Computed values

antifluorite ReK$_2$Cl$_6$ was studied in r²SCAN (remark: not the ground state), where its magnetic moment per atom equals 0.33 μ_B/atom.

Within GGA-PBEsol, Ni$_7$PdPtFe$_3$ in Fmmm (ordering with Fmmm symmetry, 100% of pairs unlike) is found to have a magnetic moment per atom of 1.19 μ_B/atom.